DFT results

| compound | system | method | remark | mean energy of the second-lowest Ta d level in the conduction band (above the valence band edge) [eV] | bottom of the second-lowest Ta d level in the conduction band (above the valence band edge) [eV] | top of the second-lowest Ta d level in the conduction band (above the valence band edge) [eV] | filling of the second-lowest Ta d level in the conduction band [%] | share on Ta of the second-lowest Ta d level in the conduction band [%] |
|---|---|---|---|---|---|---|---|---|
| SnO2 (P42/mnm) at a substitutional Ta doping level of 5.7×10²⁰/cm³ (2.08% of Sn positions) | periodically repeated neutral dopants, lattice constants fixed at the undoped r2SCAN values, no SOC | r²SCAN | not checked against measurements | 4.36 | 4.08 | 4.60 | 0.0 | 59 |
| ZnO (P63mc) with Ta on 2.78% of the Zn sites (1.2×10²¹ cm⁻³) | periodic array of neutral dopants, at the undoped r2SCAN lattice, site symmetry 3m, no spin-orbit coupling | HSE06 on r2SCAN geometries | not checked against measurements; its carriers are neither clearly free nor bound | 5.56 | 5.43 | 5.78 | 0.0 | 35 |
| InGaZnO4:Ta (R3m) at a doping concentration of 7.7×10²⁰ cm⁻³ (6.25% of Ga replaced) | crystalline, Ga and Zn in distinct layers, ordered neutral dopants, lattice constants fixed at pristine r2SCAN values, SOC neglected | LAK on r2SCAN geometries | not checked against measurements | 4.55 | 4.45 | 4.61 | 0.0 | 51 |